At the r²SCAN+rVV10 level, C17H12N2O (P-1, no. 2) shows a volume of 9.8 Å³/atom.
At the r2SCAN meta-GGA level, PdRuO4 (Cmmm, no. 65) shows a mean spins with what they induce (Ru) of 1.76 μB.
According to r2SCAN meta-GGA, Hf2Co2Sn (P4/mbm, no. 127) has a plasma frequency of 2.82 eV, a rms Fermi velocity of 4.77 ×10⁵ m/s, a resistivity times mean free path of 31.7 ×10⁻¹⁶ Ω m², a lowest plasma frequency of 1.73 eV, a highest plasma frequency of 4.23 eV and a resistivity times mean free path along best axis of 15.5 ×10⁻¹⁶ Ω m².
At the r²SCAN+rVV10 level, C5H6AgClN2O4 (P-1, no. 2) shows a shear modulus of 6.6 GPa, a Young's modulus of 17.7 GPa, a Poisson ratio of 0.35, a density of 2.47 g/cm³, a hydrostatic bulk modulus of 17.6 GPa and a universal anisotropy index of 4.3.
At the r²SCAN shifted to the HSE06 gap level, Sr2MgO2Cl2 (I4/mmm, no. 139) shows a refractive index at 589 nm (across c) of 1.79 and a refractive index at 589 nm (along c) of 1.84.
According to r2SCAN meta-GGA, V2GeN (P63/mmc, no. 194) has a field gradient Vzz (V) of -1.33 ×10²¹ V/m², a field gradient's asymmetry (V) of 0.00, a quadrupole coupling size (V) of 1.67 MHz, a highest NQR line (V) of 0.358 MHz, a field gradient Vzz (Ge) of -19.4 ×10²¹ V/m² and a field gradient's asymmetry (Ge) of 0.00.
At the r²SCAN shifted to the HSE06 gap level, LiGdPdSn (F-43m, no. 216) shows a refractive index at long wavelengths of 4.49, an electronic permittivity of 20.2, a refractive index at 589 nm of 3.97, an onset of direct absorption at 1 per μm of 1.07 eV, a calculated onset above band gap of 0.62 eV and an onset of direct absorption at 10 per μm of 1.10 eV.
According to r²SCAN+U, CrSbPoO6 (P-31c, no. 163) has a hole mass (in the ab plane) of 5.7 m_e and a hole mass (along c) of 5.3 m_e.
According to HSE06 hybrid DFT, NiSO3·6H2O (R3, no. 146) has a sizes of the largest moments within atomic spheres (Ni) of 1.76 μB.
At the r2SCAN meta-GGA level, La2IrO6 (P21/c) shows an electron mass (at 14° from a) of 2.2 m_e, an electron mass (along b) of 4.2 m_e and an electron mass (at 14° from the normal to the ab plane) of 7.0 m_e.
At the r2SCAN meta-GGA level, CrMn2Pd9 (P4/mmm, no. 123) shows a states at the Fermi level per eV per atom of its element (Cr 3d) of 1.32, a states at the Fermi level per eV per atom of its element (Mn 3d) of 0.15 and a states at the Fermi level per eV per atom of its element (Pd 4d) of 0.94.
At the r²SCAN+rVV10 level, NpF5 (C2/c) shows a nearest neighbours (Np–F) of 2.00 Å.